Simulation summary

perovskite BaTiO3/CaTiO3 (111) superlattice, 1/1 cation-layer stacking, stress-free / LDA (remark: not checked against measurements) / formation energy relative to 0.5 perovskite BaTiO3 + 0.5 perovskite CaTiO3 224.3 meV per formula unit